* ruthenium (0001) bearing a complete H adlayer in the fcc positions, adsorbed atomic N, coverage 0.99 per nm²: r2SCAN on r2SCAN+rVV10 geometries (remark: at best metastable, as a reacted form is lower; a bond of the surface opens) post-adsorption work function φ 5.14 eV
* a free-standing (100) film of 8 cation layers cut from rock salt (Fm-3m) MgO, at +2% biaxial strain, bare: LDA on r2SCAN+rVV10 geometries (remark: not checked against measurements) surface energy γ (mean of both faces, relative to the equally strained crystal) 1.3 J/m², energy relative to the bulk rock salt (Fm-3m) phase without strain 208 meV per cation, energy of the equally strained crystal that it was cut from relative to the bulk rock salt (Fm-3m) phase without strain 24.4 meV per cation, absolute value of the vacuum-level discontinuity across the film 0.00 eV
* aqueous [Ce(SO4)(OH)(H2O)6], dodecahedral, doublet, ligand bound by 1 sulfuryl O; ligand, in any protonation state: sulfate: ωB97M-V/SMD//B3LYP-D4 with 12 explicit outer waters total IAO charge of the explicit outer hydration shell -0.03 e
* InGaZnO₄ with an amorphous structure, O atom (bonded to 1 In, 1 Ga and 2 Zn; 3.46 Å from the defect) at an O vacancy (charge 0; the missing O was bonded to 1 Ga and 3 Zn; nearest metals Zn at 1.7 Å, Zn at 1.8 Å, Ga at 1.8 Å, Zn at 2.6 Å and In at 3.4 Å): HSE06 on r2SCAN geometries (remark: such values missed their lab check; a learned potential made the glass) ¹⁷O quadrupolar coupling constant C_Q 2.00 MHz
* rutile-structured TiO₂ with 1 magnesium substituted for titanium and 1 missing oxygen atom per 8 formula units, lowest arrangement found, (110) film clamped to the lattice of MoO2, space group P1, the ideal rutile cell's axes a ≤ b: r2SCAN+rVV10 (remark: this method missed its lab check; for one orientation of the dopants; the cell is polar, so this may be a frozen ferroelectric's response; r2SCAN+rVV10 missed a lab check of how strain shifts anatase's soft mode; undoped rutile TiO2 comes out much too soft) frequency of the a-polarised soft phonon 117 1/cm, soft phonon frequency for polarization along b 117 1/cm, ω_soft (E ∥ c) 160 1/cm, fraction of the a-axis ionic permittivity due to the soft mode 0.20, soft-mode fraction of the ionic dielectric tensor component ε_ion,bb 0.14, fraction of the c-axis ionic permittivity due to the soft mode 0.26
* I substituting for one Al atom in the top layer of Al/Ni-terminated NiAl(110), I relaxes off the site: BEEF-vdW on rescaled rev-vdW-DF2 geometries (remark: the same calculation in rev-vdW-DF2 missed its lab check on pure metals; metastable, as the impurity lies lower away from the site) E_sub (I from HI(g) − ½H₂(g), Al to Al(s)) 0.54 eV, seg. energy (ref. like site at depth 4.2 Å, negative favors this site) -4.15 eV
* one Rh atom on free-standing graphene with a single C vacancy whose 3 rim atoms are replaced by N: HSE06+rVV10 on r2SCAN+rVV10 geometries (remark: not checked against measurements; assumes that the spin changes freely; leaving the opening costs more) through-sheet diffusion barrier from where the atom lands 2.94 eV
* Si₀.₅Ge₀.₅(100)-(2×1) with one H per dimer atom, etch step (*Ge)2(*SiH)GeH + HCl(g) → (*Ge)2GeHCl + *SiH2 (HCl breaking the Ge-Si dimer bond), 1.22 nm² cell: r2SCAN+rVV10 (remark: one random arrangement of the alloy) Ge-Cl separation at the saddle point (bond formed in the reaction) 3.21 Å, Si-H separation at the saddle point (bond formed in the reaction) 1.70 Å, Cl-H separation at the saddle point (bond broken in the reaction) 1.93 Å, Ge-Si separation at the saddle point (bond broken in the reaction) 3.00 Å, lower bound on the magnitude of the transition-state imaginary frequency 626 1/cm
* subsurface interstitial C under the Ir(100) surface, 1.7 C atoms/nm², most stable site up to 2.15 Å deep: rev-vdW-DF2 (remark: the real surface reconstructs, unlike this one) C height above the topmost atoms of the clean surface -0.93 Å, minimum C–Ir interatomic distance 1.88 Å, Bader effective charge of C -0.41 e
* wurtzite-type AlN with lanthanum substituted on 33.3% of the cation sites, (0001) film at +1% biaxial strain, one quasi-random Al32La16N48 cell: HSE06 on r2SCAN+rVV10 geometries (remark: this method missed its lab check) computed VBM–CBM gap (counting any defect levels) 2.9 eV
* Pt (111), bare, tetrakis(dimethylamido)hafnium adsorbed on a full inhibitor layer of (dimethylamino)trimethylsilane (bound by SiMe3(NMe2) → SiC5H14N* + ½ H2; 1.8 per nm²), less one molecule per cell,, 1.67 nm² cell: transition-state theory on r2SCAN+rVV10 (remark: not checked against measurements; with estimated vibrations) Arrhenius desorption activation energy of the intact molecule at 250 °C 3.44 eV, lg(A/s⁻¹) for desorption of the undissociated molecule, T = 250 °C 23.0, log10 of the rate coefficient for molecular desorption in s⁻¹ at 150 °C -18.0, log10 of the rate coefficient for molecular desorption in s⁻¹ at 250 °C -10.1, log10 of the rate coefficient for molecular desorption in s⁻¹ at 350 °C -4.8
* bare (0001)-oriented cobalt surface, surface Co atom (bonded to 9 Co, and to 2 F of the adsorbate; 0.1 Å above the adsorbate-free surface's top heavy atom) beside reacted XeF2 (split into Xe (with no bond to the surface) and 2 × F (on Co)), coverage 1.19 per nm²: RPBE ΔSCF on r2SCAN+rVV10 geometries (remark: its lab check passed, but had no case like this; its calibration, in a metal, may not carry over; other products may be lower; about the mean of a spin-split line) Co 2p3/2 BE (vs. EF, one-point calibration to experiment) 778.10 eV
* sinoite (disilicon dinitride oxide), Ir on the Si site: r2SCAN r_min(Ir–O), charge state q = +2 1.82 Å, iridium displacement from the lattice site in the +2 charge state 0.18 Å, r_min(Ir–O), charge state q = +1 1.83 Å, iridium displacement from the lattice site in the +1 charge state 0.24 Å, r_min(Ir–O), charge state q = 0 1.92 Å, iridium displacement from the lattice site in the 0 charge state 0.31 Å
* low-cristobalite SiO₂(101) surface with 4.9 F per 100 Å², etch step (*O)3SiF + CF4(g) → (*O)2SiF2 + *OCF3 (CF4 breaking the Si-O back bond), 1.63 nm² cell: r2SCAN+rVV10 zero-point contribution to the activation barrier measured from the adsorbed reactant -0.03 eV, transition-state ZPVE relative to that of the separated reactants -0.02 eV, ΔZPE for reactant adsorption 0.01 eV, change in zero-point energy from the separated reactants to the product 0.03 eV
* NiAs-type niobium monosulfide, r2SCAN structure: r2SCAN + Boltzmann transport with a constant mean free path (remark: this method missed its lab check; the lattice has imaginary phonons at 295 K in one or more functionals) ordinary RH (B ∥ a, B → 0, 295 K) -1.95 ×10⁻¹⁰ m³/C, ordinary weak-field Hall coefficient at 295 K with the field along the c axis (negative for electron-like carriers) -0.239 ×10⁻¹⁰ m³/C, ordinary ⟨RH⟩ (295 K, B → 0, orientation average) -1.38 ×10⁻¹⁰ m³/C
* gaseous BH2(OiPr), name: isopropoxyborane: ωB97M-V//ωB97X-D3(BJ) O 2p weight in the hole orbital created by vertical ionization 40 %, H 1s weight in the hole orbital created by vertical ionization 37 %, B 2p weight in the hole orbital created by vertical ionization 11 %, C 2p weight in the hole orbital created by vertical ionization 6 %, √⟨r²⟩ of the orbital emptied upon vertical ionization 1.7 Å
* amorphous In-Ga-Zn oxide (In:Ga:Zn = 3:1:1), O atom (bonded to 3 In at 2.03 to 2.11 Å), defect-free, quenched sample 3: r2SCAN (remark: such values missed their lab check; a learned potential made the glass) ¹⁷O quadrupolar coupling constant C_Q 5.03 MHz, electric field gradient asymmetry parameter 0.16
* zinc-blende BP (space group F-43m), Sb on P's site, neutral: HSE06 (partly with r2SCAN force constants) + T-matrix and Boltzmann transport (remark: the same calculation in r2SCAN missed its lab check) defect density required to reduce the lattice thermal conductivity by 10% at 300 K 1e+18 cm^-3, defect density required to reduce the lattice thermal conductivity by 50% at 300 K 2.8e+19 cm^-3
* orthorhombic SrNi₂P₄ (space group Fddd), r2SCAN structure, axes a < b < c: LAK ballistic-limit conductance per cross-sectional area, current crossing the (001) plane 0.241 ×10¹⁵ S/m², ballistic-limit conductance per cross-sectional area, current crossing the (100) plane 0.275 ×10¹⁵ S/m², ballistic-limit conductance per cross-sectional area, current crossing the (010) plane 0.360 ×10¹⁵ S/m², ballistic-limit conductance per cross-sectional area, current crossing the (110) plane 0.298 ×10¹⁵ S/m², ballistic-limit conductance per cross-sectional area, current crossing the (101) plane 0.275 ×10¹⁵ S/m², ballistic-limit conductance per cross-sectional area, current crossing the (011) plane 0.341 ×10¹⁵ S/m²
* Si(100)-(2×1) surface with one NH₂ and one H per dimer (all NH₂ on the same side of the dimer row), etch step (*Si)2(*SiH)Si(NH2) + HF(g) + H2O(g) → (*Si)(*SiH)SiF(NH2) + *SiH + H2O(g) (HF breaking the Si-Si back bond, with H2O as the proton's relay), 1.18 nm² cell: HSE06-D3(BJ)//r2SCAN+rVV10 (remark: not checked against measurements) co-adsorption energy of the two reactant molecules (negative if bound) -1.24 eV, E(separated products) − E(separated reactants) -0.55 eV, overall reaction energy at the best site identified (reactants and products both separated) -0.70 eV, ΔE_rxn from isolated reactants to adsorbed products (before desorption) -0.89 eV
* a-InGaZnO (In:Ga:Zn = 5:1:3), In atom (bonded to 5 O at 2.05 to 2.32 Å), defect-free, quenched sample 1: HSE06 on r2SCAN geometries (remark: such values missed their lab check, which had only other elements; a learned potential made the glass) indium-115 quadrupolar coupling C_Q 326 MHz
* one Cl atom replacing one O atom in amorphous In-Ga-Zn oxide (In:Ga:Zn atomic ratio 4:2:3), mean over sites, Fermi level at the conduction band minimum, against ½Cl2 and ½O2: HSE06 (relaxed in HSE06) (remark: a learned potential made the glass; not checked against measurements; some of its traps are shallow in r2SCAN, and may ionise in a larger cell) defect formation energy E^f[X^q] for q = -1 3.55 eV
* FeSi-type ruthenium monosilicide, C on the Si site: r2SCAN r_min(C–Ru), charge state q = 0 2.10 Å, carbon displacement from the lattice site in the 0 charge state 0.27 Å
* lone Bi atom on free-standing trigonal-prismatic (1H) monolayer MoS₂ with two O replacing the stacked S pair of one column: RPBE on r2SCAN+rVV10 geometries (remark: not checked against measurements; assumes that the spin changes freely) through-sheet diffusion barrier from where the atom lands 7.64 eV